Q: What does MACE-MPA-0 (machine-learned potential) give for MgSrO2 in P3121?
A: The isotropic shear modulus μ (Hill approximation) is 37.41 GPa, the isotropic Young's modulus in the Voigt–Reuss–Hill (VRH) scheme is 97.57 GPa, the elastic modulus C11 is 139.8 GPa, the elastic modulus C12 is 69.57 GPa, the elastic modulus C13 is 49.55 GPa and the elastic modulus C33 is 133.2 GPa.

Q: What does DFT (PBEsol) give for tetragonal MgH2?
A: The isotropic shear modulus μ (Hill approximation) is 32.90 GPa, the isotropic Young's modulus in the Voigt–Reuss–Hill (VRH) scheme is 81.57 GPa, the elastic modulus C11 is 69.27 GPa, the elastic modulus C12 is 41.49 GPa and the elastic modulus C13 is 31.61 GPa.

Q: What does PET-OMat-S+D3(BJ) (machine-learned potential) give for Hf3S5Te in R3?
A: The isotropic shear modulus μ (Hill approximation) is 25.51 GPa, the isotropic Young's modulus in the Voigt–Reuss–Hill (VRH) scheme is 61.21 GPa, the elastic modulus C11 is 120.5 GPa, the elastic modulus C12 is 20.10 GPa, the elastic modulus C13 is 8.31 GPa and the elastic modulus C33 is 38.82 GPa.

Q: What does PET-OMAD-S (machine-learned potential) give for PdCa2Si in Amm2?
A: The isotropic shear modulus μ (Hill approximation) is 19.00 GPa, the isotropic Young's modulus in the Voigt–Reuss–Hill (VRH) scheme is 50.42 GPa, the Poisson's ratio νH in the Hill approximation is 0.327, the longitudinal wave speed cL in a polycrystal is 4.454 km s⁻¹, the S-wave velocity of the polycrystalline material is 2.259 km s⁻¹ and the elastic Debye temperature θD is 261.6 K.

Q: What does PET-OMat-S (machine-learned potential) give for CdMgBe2Se4 in I-4?
A: The isotropic shear modulus μ (Hill approximation) is 28.83 GPa, the isotropic Young's modulus in the Voigt–Reuss–Hill (VRH) scheme is 74.08 GPa, the elastic modulus C11 is 89.73 GPa, the elastic modulus C12 is 44.70 GPa, the elastic modulus C13 is 44.19 GPa and the elastic modulus C33 is 73.27 GPa.

Task: estimate the MACE-MPA-0 (machine-learned potential) result for In2ScYN4 in R-3m.
Answer: isotropic shear modulus μ (Hill approximation) 75.54 GPa, isotropic Young's modulus in the Voigt–Reuss–Hill (VRH) scheme 191.1 GPa, elastic modulus C11 284.6 GPa, elastic modulus C12 94.79 GPa, elastic modulus C13 67.78 GPa and elastic modulus C33 209.6 GPa

Task: estimate the PET-MAD-S 1.6 (machine-learned potential) result for GaBaSiF in P4/nmm.
Answer: isotropic shear modulus μ (Hill approximation) 22.89 GPa, isotropic Young's modulus in the Voigt–Reuss–Hill (VRH) scheme 59.85 GPa, elastic modulus C11 84.84 GPa, elastic modulus C12 45.22 GPa, elastic modulus C13 39.85 GPa and elastic modulus C33 58.53 GPa

Q: What does DFT (PBEsol) give for ZrBaSb2O8 in P-3m1?
A: The isotropic shear modulus μ (Hill approximation) is 22.64 GPa, the isotropic Young's modulus in the Voigt–Reuss–Hill (VRH) scheme is 60.26 GPa, the elastic modulus C11 is 111.9 GPa, the elastic modulus C12 is 70.78 GPa and the elastic modulus C13 is 25.18 GPa.

Q: What does DFT (PBEsol) give for ordered Ga0.5Al0.5As in P2/m?
A: The isotropic shear modulus μ (Hill approximation) is 35.98 GPa, the isotropic Young's modulus in the Voigt–Reuss–Hill (VRH) scheme is 91.06 GPa, the Poisson's ratio νH in the Hill approximation is 0.266, the theoretical Vickers hardness (Hv, empirical model) is 5.432 GPa, the longitudinal wave speed cL in a polycrystal is 5.076 km s⁻¹ and the S-wave velocity of the polycrystalline material is 2.868 km s⁻¹.

Q: What does PET-MAD-S 1.6+D3(BJ) (machine-learned potential) give for ScHBrI in P63mc?
A: The isotropic shear modulus μ (Hill approximation) is 21.33 GPa, the isotropic Young's modulus in the Voigt–Reuss–Hill (VRH) scheme is 52.66 GPa, the elastic modulus C11 is 112.2 GPa, the elastic modulus C12 is 30.32 GPa, the elastic modulus C13 is 5.99 GPa and the elastic modulus C33 is 38.23 GPa.

Q: What does MACE-MPA-0 (machine-learned potential) give for AgRb3Br2 in I4/mmm?
A: The isotropic shear modulus μ (Hill approximation) is 5.06 GPa, the isotropic Young's modulus in the Voigt–Reuss–Hill (VRH) scheme is 12.98 GPa, the elastic modulus C11 is 16.50 GPa, the elastic modulus C12 is 10.19 GPa, the elastic modulus C13 is 4.00 GPa and the elastic modulus C33 is 20.04 GPa.

Task: estimate the PET-MAD-S 1.6 (machine-learned potential) result for ZnCdMg4O6 in P2/m.
Answer: isotropic shear modulus μ (Hill approximation) 92.87 GPa, isotropic Young's modulus in the Voigt–Reuss–Hill (VRH) scheme 232.9 GPa, Poisson's ratio νH in the Hill approximation 0.254, longitudinal wave speed cL in a polycrystal 7.420 km s⁻¹, S-wave velocity of the polycrystalline material 4.261 km s⁻¹ and elastic Debye temperature θD 653.2 K